Calculated properties

Compound; Symmetry; System; Method; Electronic permittivity, as AMSET was given it
Cs2Te3; Cmc2_1, #36; -; perturbation theory (r2SCAN); 7.5
NaPH2; C2/c, #15; -; perturbation theory (r2SCAN); 3.8
ordered Bi2Te1.5S1.5; R3m, #160; -; perturbation theory (r2SCAN); 16.7
TaCuS3; Pnma, #62; -; perturbation theory (r2SCAN); 11.0
AuZnCsSe2; Cmme, #67; -; perturbation theory (r2SCAN); 5.3
IrSbTe; P2_13, #198; temperature: 600, bands: hse06, carriers: holes, doping: 19; perturbation theory (r2SCAN); 17.8
LiGeSbTe3; P3m1, #156; -; perturbation theory (r2SCAN); 24.3
InZnAsTe; R3m, #160; -; perturbation theory (r2SCAN); 10.2
Ag2InGaO4; P-3m1; -; perturbation theory (r2SCAN); 5.3
SrSbO2Cl; Cmcm, #63; -; perturbation theory (r2SCAN); 3.9
MoYB4; Pbam, #55; -; perturbation theory (r2SCAN); 30.1
Ga2AgLiS4; I-4, #82; -; perturbation theory (r2SCAN); 5.3
SnPbO3; R-3, #148; -; perturbation theory (r2SCAN); 4.5
Cu2CaS2; P-3m1, #164; -; perturbation theory (r2SCAN); 7.4
AuGaTeS; Cc; -; perturbation theory (r2SCAN); 8.6
LiNO3; R-3c, #167; -; perturbation theory (r2SCAN); 2.6
cubic In2ZnS4; -; temperature: 900, bands: hse06, carriers: holes, doping: 19; perturbation theory (r2SCAN); 6.5
GeSiO3; R-3, #148; -; perturbation theory (r2SCAN); 4.6
ScAgBa2O4; P4/mmm, #123; -; perturbation theory (r2SCAN); 4.5
Be2MgSe3; Cmc2_1, #36; temperature: 900, bands: hse06, carriers: electrons, doping: 19; perturbation theory (r2SCAN); 5.2
RhBiTe; P2_13, #198; -; perturbation theory (r2SCAN); 31.9
SiBrCl2; C2/m, #12; -; perturbation theory (r2SCAN); 2.7
BeZnSe2; I-42d, #122; -; perturbation theory (r2SCAN); 6.0
BaSnS2; P21/c; -; perturbation theory (r2SCAN); 6.5
ordered CdTe0.25Se0.75; I-42m, #121; temperature: 300, bands: hse06, carriers: electrons, doping: 19; perturbation theory (r2SCAN); 6.8
SrGeSe2; P2_1/c, #14; temperature: 600, bands: hse06, carriers: electrons, doping: 19; perturbation theory (r2SCAN); 7.2
ordered Mg0.25Hg0.25Cd0.5S; I-42m, #121; -; perturbation theory (r2SCAN); 5.5
zinc-blende ZnTe; -; temperature: 900, bands: hse06, carriers: electrons, doping: 19; perturbation theory (r2SCAN); 7.8
In5P3S3; Pmm2, #25; -; perturbation theory (r2SCAN); 7.2
ZnPdF6; R-3; -; perturbation theory (r2SCAN); 3.6
Cu2InAlSe3S; P1; -; perturbation theory (r2SCAN); 8.1
Ba3W2O9; R-3c; temperature: 900, bands: hse06, carriers: electrons, doping: 19; perturbation theory (r2SCAN); 3.9